Computed values

1. iron cluster containing 5 atoms, supported on tantalum(110), lowest-energy 2D structure, lying flat: r²SCAN+rVV10 r_min(Fe-Fe) within the cluster 2.49 angstrom, nearest-neighbor distance to a surface Ta atom 2.42 angstrom, qB(cluster) -1.40 e, net spin magnetisation of the cluster by Hirshfeld partitioning 14.1 μ_B, E_adh, frozen free-cluster reference (positive = bound) 15.14 eV